Calculated properties

RhAsS (Pmn2₁) was studied in DFT-r2SCAN, where its energy separation between the two highest valence bands equals 0.51 eV.

LaNi3P2 (C2/m) was studied in DFT-r2SCAN, where its cell volume per atom equals 14.8 Å^3/atom.

Within DFT-r2SCAN, La₃Au₂Zn (Cmmm) is found to have a total DOS at the Fermi energy calculated with SOC of 0.68 per eV per atom.

CuIn₅Se₈ (C2) was studied in r2SCAN+rVV10, where its DOS effective mass m_d* of the conduction band equals 0.11 m_e, its 300 K effective density of conduction-band states N_C equals 9.7e+17 per cm³, its spacing of the two lowest CBs equals 0.91 eV, its m_h* equals 0.88 m_e, its m*_DOS,h equals 1.8 m_e and its effective density of states for holes at T = 300 K equals 6e+19 per cm³.

Within DFT-r2SCAN, PrOs₂Si₂ (I4/mmm) is found to have a reflectivity at 450 nm of 37 %, a reflectivity at 550 nm of 38 %, a reflectivity at 633 nm of 40 % and a reflectivity at 650 nm of 41 %.

Cr₄Al₁₃Ge₄ (F4̄3m) was studied in DFT-r2SCAN, where its average Bader volume of Cr equals 19.0 Å^3, its average Bader volume of Al equals 12.6 Å^3 and its average Bader volume of Ge equals 22.5 Å^3.

CrV₅(PO₄)₆ (P1) was studied in r2SCAN+U, where its band gap pressure coefficient equals 10.6 meV/GPa, its calculated band-gap deformation potential dE_g/d ln V equals -1.69 eV, its calculated direct band gap deformation potential ∂E_g,dir/∂ln V equals -1.75 eV, its d ln μ/d ln V of the magnetic moment μ equals 0.26 and its B equals 160 GPa.

Cu₄ZnGe (Cmcm) was studied in DFT-r2SCAN, where its hyperbolic bandwidth equals 0.00 eV and its interband ε_2 averaged over 800–2500 nm equals 48.

Within DFT-r2SCAN, Ba3Sr6Zn (P-3m1) is found to have a total magnetic moment per atom of 0.00 Bohr magnetons per atom.

Ti₆PtZn₅ (Cmmm) was studied in DFT-r2SCAN, where its E_form equals -0.39 eV per atom.

Within DFT-r2SCAN, Li₂TlNbS₄ (I4̄2m) is found to have a Li-site V_zz of 0.153 ×10²¹ V/m², a Li-site field-gradient asymmetry parameter of 0.00, an abs(C_Q) for Li of 0.148 MHz, a highest-frequency Li NQR line of 0.074 MHz, a Tl-site V_zz of 4.26 ×10²¹ V/m² and a Tl-site field-gradient asymmetry parameter of 0.00.

Within DFT-r2SCAN, Pd₁₂AgAl₃ (P4/mmm) is found to have a plasma energy ħω_p of 4.08 eV, a square root of the mean-square Fermi velocity of 3.48 ×10⁵ m/s, a ρ·λ of 12.6 ×10⁻¹⁶ Ω m², a min. plasma freq. of 3.84 eV, an ω_p,max of 4.19 eV and a ρλ along the most favorable axis of 11.9 ×10⁻¹⁶ Ω m².